Calculated properties

[GGA-PBEsol] NiPt (P4/mmm), on the lattice of RuPt: magnetic moment = 0.6 μB per atom; vs experiment: unstrained NiPt (disordered, Fm-3m): saturation moment per atom = 0.25 μB (disordered, vibrating sample magnetometer)